Calculated properties

| Compound | System | Functional | Remark | Result |
|---|---|---|---|---|
| monoclinic P21/c ZrO₂ with 9.38% cation-site Ca doping and 4.69% of O sites vacant for charge compensation | fully relaxed, single Zr₂₉Ca₃O₆₁ SQS | HSE06 on r²SCAN+rVV10 geometries | not checked against measurements | theoretical band gap (counting any defect levels) 5.16 eV |
| neutral H atom interacting with a neutral Mg atom in vacuum | lowest-energy state found, with respect to the isolated atoms | scalar-relativistic ωB97M-V | not checked against measurements | interaction energy (0.05 Å apart) 2541.3 eV; interaction energy (0.07 Å apart) 1641.4 eV; interaction energy (0.1 Å apart) 997.9 eV; interaction energy (0.125 Å apart) 711.1 eV; interaction energy (0.15 Å apart) 527.3 eV; interaction energy (0.2 Å apart) 312.9 eV |
| CHNH₂(ads) → NH₂(ads) + CH(ads) on C54-phase TiSi₂(111) with Si termination | - | rev-vdW-DF2 | not checked against measurements | reaction energy (each species adsorbed separately) -0.87 eV |
| AlH(N(CH3)2)2 adsorbed on Al/Sc-terminated Al3Sc(111) | - | detailed balance with unit sticking on optB88-vdW//rev-vdW-DF2 | the same calculation in rev-vdW-DF2 missed its lab check on binding energies | log10 of the desorption rate constant in s⁻¹ (200 °C) -4.2; log10 of the desorption rate constant in s⁻¹ (300 °C) -0.3; log10 of the desorption rate constant in s⁻¹ (400 °C) 2.4 |